Simulation summary

Ta5Nb2Ni6, film, in (10-11) orientation,, about 8 Å thick (on the ordered crystal's own axes), with Mo for the outermost Nb by HISS => workfunction 4.54 eV
BaSi2 (barium disilicide) (C2/m), (010) surface plane, 10.4 Å film by PBEsol => mean NN distance 2.665 angstrom, geometric slab thickness excluding atomic radii 8.431 angstrom, shortest interatomic distance 2.340 angstrom
La3RhPt2Sn3 (P31m), neutral Pt interstitial, 27-atom cell by HISS => DOS within ~0.4 eV of EF 0.286 states/eV per atom
(010) Pb5S3Te2 surface (R-3m), 4.3 Å film by PBEsol => theoretical lowest direct bandgap 1.419 eV
Ga6P3As2Sb (Cm), neutral gallium vacancy (VGa) (site 1 of 6), 36-atom cell by LDA => theoretical largest energy gap near the Fermi level 0.394 eV, theoretical highest occupied to lowest unoccupied eigenvalue gap 0.000 eV
(0001) Na2Li2PbSb2 surface (R-3m), 8.4 Å film by HISS+SOC => VBM depth below vacuum 2.74 eV
InGaAsSb (Pmn21), neutral gallium vacancy (VGa), 32-atom cell, from the pure elements by PBEsol => energy of formation 2.33 eV
(010) Sc3As2S surface (Immm), 8.0 Å film by HSE03 => DOS within ~0.2 eV of EF 0.272 states/eV per atom
SrZnSi (P63/mmc), germanium-for-silicon substitution (GeSi), 1 in 8 by r²SCAN+D3(BJ) => DOS within ~0.4 eV of EF 0.216 states/eV per atom
Ta2NiGe (P21/m) by HISS+SOC => DOS within ~0.2 eV of EF 0.518 states/eV per atom
LiAuH2 (R-3m) by r²SCAN => cell volume per atom 10.7 A^3/atom
pyrochlore Nd2Pt2O7 by r²SCAN => highest spin moment of any atom 2.678 μ_B
(010) Hg3STe2 surface (Cmc21), 3.8 Å film by r²SCAN => γ_surf 0.13 J/m^2
ZnAl2O4 spinel (Fd-3m) by HSE06 => theoretical largest energy gap near the Fermi level 6.002 eV, theoretical highest occupied to lowest unoccupied eigenvalue gap 6.002 eV
La5Ga4Al (P4/mmm), (101) surface, 10.9 Å film by r²SCAN => γ_surf 1.12 J/m^2
Bi3Se4 (R-3m), Al substituting for Bi (site 2 of 2), 1 in 12 by rev-vdW-DF2 => DOS within ~0.4 eV of EF 0.435 states/eV per atom
CeAl2Ge2 (P-3m1), neutral cerium vacancy (VCe), 30-atom cell, from the pure elements by PET-OMat-S (machine-learned potential) => energy of formation 2.54 eV
Ta2NiAl3 (P63/mmc), (10-10) surface, 13.2 Å film by r²SCAN => γ_surf 2.38 J/m^2
Hf2RhZn, (110) film, about 9 Å thick, with Au for the outermost Rh by PBEsol => DOS within ~0.2 eV of EF 0.986 states/eV per atom
Pd6MnNiS8 (P2/m) by MACE-MPA-0 (machine-learned potential) => isotropic aggregate VS 2.263 km/s, θD^el 290.9 K
Ti2MnPt2PdAl2 (P-4m2), neutral aluminum on the titanium site (AlTi), 32-atom cell, from the pure elements by PBEsol => energy of formation 0.20 eV
(100) Ca2Hf3O8 surface (C2/m), 10.5 Å film by LDA => VBM depth below vacuum 4.52 eV
(010) In2Al3PAs4 surface (Cm), 8.2 Å film by r²SCAN => VBM depth below vacuum 5.54 eV
(100) Au3InSbBi surface (P21/m), 14.8 Å film by LDA (remark: doubtful: it includes the strain energy of another functional's geometry) => γ_surf 0.58 J/m^2
Cd4ZnSTe4 (Cm), neutral Zn-on-Cd antisite (site 2 of 4), 30-atom cell, from the pure elements by SevenNet-l3i5 (machine-learned potential) => energy of formation -0.01 eV
Na2LiRhH6 (Fm-3m), Pb substituting for Li, 1 in 4 by r²SCAN (remark: doubtful: the moment doesn't fit the electron count, so bands are partly filled on this k-mesh) => total spin moment ms of the cell 0.852 μ_B, highest spin moment of any atom 0.200 μ_B
IrPd3Ge2Si2 (Pm), Cu substituting for Ge (site 1 of 2), 1 in 8 by PET-OMat-S (machine-learned potential) => substitution energy 0.88 eV
(100) Cs2SnBrI3 surface (Immm), 5.8 Å film by r²SCAN+D3(BJ) (remark: doubtful: the k-mesh, or the interpolation on it, may be too coarse) => γ_surf 0.13 J/m^2
Sc4Si3 (I-43d), germanium-for-silicon substitution (GeSi), 1 in 12 by r²SCAN+SOC => DOS within ~0.4 eV of EF 0.458 states/eV per atom
Ta3Mo5 (I4mm), neutral molybdenum on the tantalum site (MoTa) (next to 10 Mo and 4 Ta), 32-atom cell by r²SCAN (remark: doubtful: the result may have an error that comes from the set-up or the analysis) => avg. 1NN radial relaxation around the defect (+ outward, − inward) -0.014 angstrom
(100) KGdTe4 surface (P4/nbm), 13.5 Å film by PBEsol => VBM depth below vacuum 4.60 eV
Hf5Sb3 (Fmmm), neutral hafnium vacancy (VHf) (11-fold site), 32-atom cell by r²SCAN+SOC => DOS within ~0.4 eV of EF 0.507 states/eV per atom